interstitial lanthanum impurity in amorphous hydrogenated carbon (a-C:H, 36% H), charge +1, mean over cells' lowest sites
functional: r2SCAN meta-GGA
remark: this method missed its lab check; the glass is a bond-switching model
shortest interatomic distance from La: 2.28 Å

La interstitial in a-AlN, charge +3, mean over cells' lowest sites
functional: r2SCAN meta-GGA
remark: this method missed its lab check; a learned potential made the glass
shortest interatomic distance from La: 2.39 Å

La interstitial in a-Si3N4, charge +3, mean over cells' lowest sites
functional: r2SCAN meta-GGA
remark: this method missed its lab check; a learned potential made the glass; the guest binds to a flaw of the glass in some cells
shortest interatomic distance from La: 2.34 Å

interstitial La atom in fluorinated silicate glass (SiOF) containing 7% F, charge +2, mean over cells' lowest sites
functional: r2SCAN meta-GGA
remark: this method missed its lab check; the glass is a bond-switching model
shortest interatomic distance from La: 2.41 Å

an extra La atom in amorphous SiOₓ with x = 1.5, charge +2, mean over cells' lowest sites
functional: r2SCAN meta-GGA
remark: this method missed its lab check; the glass is a bond-switching model
shortest interatomic distance from La: 2.50 Å

interstitial La atom in organosilicate glass (SiCOH) with one methyl per three Si atoms, charge +2, mean over cells' lowest sites
functional: r2SCAN meta-GGA
remark: this method missed its lab check; the glass is a bond-switching model
shortest interatomic distance from La: 2.26 Å

an extra La atom in organosilicate glass (SiCOH) with two methyl groups to three Si, charge +1, mean over cells' lowest sites
functional: r2SCAN meta-GGA
remark: this method missed its lab check; the glass is a bond-switching model
shortest interatomic distance from La: 2.13 Å

interstitial La in PSG, P/Si = 0.125, charge +2, mean over cells' lowest sites
functional: r2SCAN meta-GGA
remark: this method missed its lab check; the glass is a bond-switching model; an electronic state is unsure
shortest interatomic distance from La: 2.22 Å

La interstitial in a-Si2N2O, charge +3, mean over cells' lowest sites
functional: r2SCAN meta-GGA
remark: this method missed its lab check; a learned potential made the glass; the guest binds to a flaw of the glass in some cells
shortest interatomic distance from La: 2.28 Å

La interstitial in a-SiO2, charge +2, mean over cells' lowest sites
functional: r2SCAN meta-GGA
remark: this method missed its lab check; a learned potential made the glass; charge or spin leaves the guest in some cells
shortest interatomic distance from La: 2.23 Å

an extra La atom in amorphous SiO2 with one OH group to six Si, charge +1, mean over cells' lowest sites
functional: r2SCAN meta-GGA
remark: this method missed its lab check; the glass is a bond-switching model
shortest interatomic distance from La: 2.15 Å